DFT results

Ta5Rh (P4/mmm), Sn substituting for Ta (site 2 of 3), 1 in 20 by TM (remark: doubtful: it includes the strain energy of another functional's geometry) -> substitution energy -0.43 eV
Pt$_3$AgCu$_8$ (Pmmm, No. 47), substitutional Zn on the Pt site (next to 12 Cu), substitution level 1/12 by DFT (PBEsol) -> substitution energy -0.04 eV
Au (Fm-3m), Nb substituting for Au, 1 in 27 by MACE-MPA-0 (machine-learned potential) -> substitution energy 0.14 eV
BaWO$_4$ (C2/c, No. 15), substitutional Pd on the W site, substitution level 1/4 by optB88-vdW (remark: doubtful: it includes the strain energy of another functional's geometry) -> substitution energy 11.45 eV
RuO$_2$ (Pa$\bar{3}$, No. 205), substitutional S on the O site, substitution level 1/32 by DFT (PBEsol) -> substitution energy 2.40 eV
TaRuRh$_2$ (P4/mmm, No. 123), substitutional Pt on the Ru site, substitution level 1/8 by r2SCAN meta-GGA -> substitution energy -1.07 eV
ordered Sn$_{0.5}$Ge$_{0.5}$Te (Pm, No. 6), substitutional In on the Ge site (site 2 of 2), substitution level 1/8 by DFT (PBEsol) -> substitution energy -0.42 eV
ordered Ge$_{0.2}$Si$_{0.8}$ (I4$_1$/a, No. 88), substitutional P on the Ge site, substitution level 1/8 by PET-MAD-S 1.6 (machine-learned potential) -> substitution energy 0.00 eV
Mg$_3$Pt$_{12}$Bi (P4/mmm, No. 123), substitutional Ag on the Pt site (site 3 of 5), substitution level 1/24 by r2SCAN meta-GGA -> substitution energy 0.60 eV
2H-WS2 (P63/mmc), C substituting for S, 1 in 16 by OFR2 (remark: doubtful: it includes the strain energy of another functional's geometry) -> substitution energy 3.59 eV
ikunolite (Bi$_4$S$_3$) (R$\bar{3}$m, No. 166), substitutional Se on the S site (6-fold site), substitution level 1/12 by rVV10 -> substitution energy 0.29 eV
delta-WN (P-6m2), Re substituting for W, 1 in 18 by HSE06 hybrid DFT (remark: doubtful: it includes the strain energy of another functional's geometry) -> substitution energy 0.34 eV
GeSi8C (R3m), Ga substituting for Si (site 1 of 8), 1 in 32 by PET-OMat-S (machine-learned potential) -> substitution energy 0.68 eV
L12 Ni3Fe (Pm-3m), Ge substituting for Fe, 1 in 8 by r2SCAN+rVV10 -> substitution energy -0.27 eV
VIr$_2$Al$_8$ (Immm, No. 71), substitutional Ge on the Al site (next to 7 Al, 3 Ir and 1 V), substitution level 1/32 by r2SCAN-L (remark: doubtful: it includes the strain energy of another functional's geometry) -> substitution energy 0.99 eV
α-B (R$\bar{3}$m, No. 166), substitutional Ge (6-fold site), substitution level 1/48 by r2SCAN meta-GGA -> substitution energy 4.65 eV